1. Zr2SiAsTe2 [P-4m2], +1.5% biaxial strain in the (001) plane: BEEF-vdW density of states within about 0.2 eV of the Fermi energy 0.254 states/eV per atom, elastic strain energy 5.177 meV atom⁻¹, mean in-plane stress (negative in compression) 2.309 GPa
2. Ta5Pd [No. 65]: DFT (PBEsol) density of states within about 0.4 eV of the Fermi energy 0.898 states/eV per atom